{"compound": "Hf2ZrTiN4Br4", "space_group": "Fmm2", "system": "sheet, thickness of 2 layers", "method": "r2SCAN+D3(BJ)", "remark": "doubtful", "electron affinity [eV]": 5.2}
{"compound": "ZrTa2C3 (10-10) surface", "space_group": "P-3m1", "system": "film thickness 11.0 Å", "method": "PBEsol", "density of states within about 0.2 eV of the Fermi level [states/eV per atom]": 0.286}